Calculated properties

Cu(111)/bcc Ta(110) CSL heterointerface containing Pd, energetically most stable site, one solute per 0.78 nm², matched 14:10 in surface cells, 10.2° rotated, Ta at 3.1% and -2.7% strain | DFT-r2SCAN (remark: an idealized interface, with no sites tried inside the Ta) | shortest Pd-Cu distance from the solute 2.53 Å | shortest Pd-Ta distance from the solute 2.61 Å | Bader charge of the Pd solute -0.70 e | Voronoi volume of the Pd solute 13.8 Å³